Simulation summary

PbSe [Fm-3m], cleavage on the (110) plane
functional: r2SCAN
remark: this method missed its lab check; leaves out plastic flow and lattice trapping
lowest mode-I Griffith critical stress intensity K_G among all crack-front directions: 0.213 MPa m^0.5
highest mode-I Griffith critical stress intensity K_G among all crack-front directions: 0.235 MPa m^0.5

CuPd [Pm-3m], cleavage on the (100) plane
functional: r2SCAN
remark: this method missed its lab check; leaves out plastic flow and lattice trapping
lowest mode-I Griffith critical stress intensity K_G among all crack-front directions: 0.71 MPa m^0.5
highest mode-I Griffith critical stress intensity K_G among all crack-front directions: 0.79 MPa m^0.5

NiGa [Pm-3m], decohesion between adjacent (111) planes
functional: r2SCAN
remark: this method missed its lab check; leaves out plastic flow and lattice trapping
lowest mode-I Griffith critical stress intensity K_G among all crack-front directions: 0.68 MPa m^0.5
highest mode-I Griffith critical stress intensity K_G among all crack-front directions: 0.73 MPa m^0.5

Ti [P6_3/mmc], decohesion between adjacent (10-11) planes
functional: r2SCAN
remark: this method missed its lab check; in r2SCAN the structure is unstable, or nearly so, even before it's strained; r2SCAN probably overstates the clean faces' magnetism; leaves out plastic flow and lattice trapping
lowest mode-I Griffith critical stress intensity K_G among all crack-front directions: 0.77 MPa m^0.5
highest mode-I Griffith critical stress intensity K_G among all crack-front directions: 0.78 MPa m^0.5

CaF2 [Fm-3m], decohesion between adjacent (100) planes, fluorite-type structure
functional: r2SCAN
remark: this method missed its lab check; may depend on the slab's thickness; leaves out plastic flow and lattice trapping
lowest mode-I Griffith critical stress intensity K_G among all crack-front directions: 0.494 MPa m^0.5
highest mode-I Griffith critical stress intensity K_G among all crack-front directions: 0.498 MPa m^0.5